First-principles data

According to r2SCAN, Na<sub>2</sub>Ti<sub>4</sub>O<sub>9</sub> [C2/m] has a mean linear thermal expansion at 300 K in the full quasi-harmonic approximation by r2SCAN of 8.6 10⁻⁶/K and a share of the positive part of the expansion at 300 K that modes with a negative Grüneisen parameter cancel, by r2SCAN of 11 %.

According to r2SCAN, Ta2Nb3V2B4C4 [Immm] has a mean linear thermal expansion at 300 K in the full quasi-harmonic approximation by r2SCAN of 5.4 10⁻⁶/K and a share of the positive part of the expansion at 300 K that modes with a negative Grüneisen parameter cancel, by r2SCAN of 0.00 %.

According to r2SCAN, bunsenite (NiO) has a mean linear thermal expansion at 300 K in the full quasi-harmonic approximation by r2SCAN of 10.2 10⁻⁶/K and a share of the positive part of the expansion at 300 K that modes with a negative Grüneisen parameter cancel, by r2SCAN of 0.00 %. In experiments on it, the linear thermal expansion coefficient is 14 10⁻⁶/K.

At the r2SCAN level, chalcopyrite MgSiAs2 [I-42d] shows a mean linear thermal expansion at 300 K in the full quasi-harmonic approximation by r2SCAN of 5.1 10⁻⁶/K, a share of the positive part of the expansion at 300 K that modes with a negative Grüneisen parameter cancel, by r2SCAN of 21 %, a lowest thermal expansion in any direction at 300 K by r2SCAN of -2.8 10⁻⁶/K and a highest thermal expansion in any direction at 300 K by r2SCAN of 8.9 10⁻⁶/K.

According to r2SCAN, TaSi<sub>2</sub> [Fddd] has a mean linear thermal expansion at 300 K in the full quasi-harmonic approximation by r2SCAN of 6.8 10⁻⁶/K and a share of the positive part of the expansion at 300 K that modes with a negative Grüneisen parameter cancel, by r2SCAN of 0.00 %. Experimentally, TaSi2 (P6222) has a linear thermal expansion coefficient of 8.41 10⁻⁶/K (ceramic, mean up to 1700 K).

At the r2SCAN+rVV10 level, Ti<sub>5</sub>Fe<sub>2</sub>Ru<sub>8</sub>Sn<sub>2</sub>Si<sub>3</sub> [C2/m] shows a mean linear thermal expansion at 300 K in the full quasi-harmonic approximation by r2SCAN of 6.9 10⁻⁶/K and a share of the positive part of the expansion at 300 K that modes with a negative Grüneisen parameter cancel, by r2SCAN of 0.00 %.

According to r2SCAN, cubic NbC has a mean linear thermal expansion at 300 K in the full quasi-harmonic approximation by r2SCAN of 7.0 10⁻⁶/K and a share of the positive part of the expansion at 300 K that modes with a negative Grüneisen parameter cancel, by r2SCAN of 0.00 %. As measured, it has a linear thermal expansion coefficient of 6.7 10⁻⁶/K (fcc).

At the r2SCAN level, Ti<sub>2</sub>NbAu<sub>2</sub>B<sub>4</sub> [P-3] shows a mean linear thermal expansion at 300 K in the full quasi-harmonic approximation by r2SCAN of 9.5 10⁻⁶/K and a share of the positive part of the expansion at 300 K that modes with a negative Grüneisen parameter cancel, by r2SCAN of 0.00 %.

At the r2SCAN level, 3C-SiC [F-43m] shows a mean linear thermal expansion at 300 K in the full quasi-harmonic approximation by r2SCAN of 2.5 10⁻⁶/K and a share of the positive part of the expansion at 300 K that modes with a negative Grüneisen parameter cancel, by r2SCAN of 0.00 %. In experiments on it, the linear thermal expansion coefficient is 4.7 10⁻⁶/K (β, whisker).

At the r2SCAN level, LuPaO<sub>4</sub> [I4<sub>1</sub>/amd] shows a mean linear thermal expansion at 300 K in the full quasi-harmonic approximation by r2SCAN of 10.2 10⁻⁶/K and a share of the positive part of the expansion at 300 K that modes with a negative Grüneisen parameter cancel, by r2SCAN of 0.00 %.

According to r2SCAN, Zr<sub>5</sub>ZnSn<sub>3</sub> [P6<sub>3</sub>/mcm] has a mean linear thermal expansion at 300 K in the full quasi-harmonic approximation by r2SCAN of 9.3 10⁻⁶/K and a share of the positive part of the expansion at 300 K that modes with a negative Grüneisen parameter cancel, by r2SCAN of 0.00 %.

At the r2SCAN level, Zn<sub>2</sub>As<sub>2</sub>O<sub>7</sub> [C2/c] shows a mean linear thermal expansion at 300 K in the full quasi-harmonic approximation by r2SCAN of 5.8 10⁻⁶/K and a share of the positive part of the expansion at 300 K that modes with a negative Grüneisen parameter cancel, by r2SCAN of 8 %.